Calculated properties

| crystal | case | method | Ge Bader charge q (ground state) [e] | Δq$_{Bader}$(Ge) relative to the pristine bulk [e] |
|---|---|---|---|---|
| germanium | substitutional rhodium, at the measured lattice, charge -1, atom: Ge with 1 Rh at 2.36 Å and 3 Ge at 2.40 to 2.47 Å, 2.4 Å from the defect | r2SCAN | 0.03 | 0.03 |